Task: estimate the DFT-PBEsol result for Ba3SnCl2 (Immm).
Answer: incompressibility 23 GPa

Q: What does SevenNet-l3i5 (machine-learned potential) give for Al3GaGe4O14 (P1)?
A: The incompressibility is 104 GPa.

Task: estimate the MACE-MPA-0 (machine-learned potential) result for Cu3ScIn2O6 (C2/m).
Answer: incompressibility 120 GPa

Q: What does DFT-PBEsol give for Ca2Sc2Sb2P (I4/mmm)?
A: The incompressibility is 56 GPa.

Q: What does DFT-HSE06 give for CsRbAg6Te2S2 (Cm)?
A: The incompressibility is 9 GPa.

Q: What does PET-OMat-S (machine-learned potential) give for Zr4CoPt (P4/mcc)?
A: The incompressibility is 119 GPa.

Q: What does DFT-PBEsol give for RhAl6Ge2 (P-62m)?
A: The incompressibility is 99 GPa.

Q: What does PET-MAD-S 1.6 (machine-learned potential) give for YPd2Sn (P6_3/mmc)?
A: The incompressibility is 105 GPa.

Task: estimate the DFT-PBEsol result for Ni5Si (P-62m).
Answer: incompressibility 240 GPa

Task: estimate the PET-OMat-S (machine-learned potential) result for ordered Si0.125Ge0.875N2 (R-3).
Answer: incompressibility 249 GPa

Task: estimate the DFT-PBEsol result for CsClF6 (R-3).
Answer: incompressibility 10 GPa

Q: What does DFT-PBEsol give for Li2TlI3 (P-4m2)?
A: The incompressibility is 18 GPa.

Q: What does DFT-PBEsol give for ordered Zr0.5Ti1.5Ge (I4mm)?
A: The incompressibility is 135 GPa.

Q: What does PET-MAD-S 1.6 (machine-learned potential) give for Nb4Au (C2/m)?
A: The incompressibility is 152 GPa.

Task: estimate the DFT-PBEsol result for Mg7In (P-6m2).
Answer: incompressibility 39 GPa

Task: estimate the PET-OMat-S (machine-learned potential) result for Y4ZnAl (P4/mmm).
Answer: incompressibility 49 GPa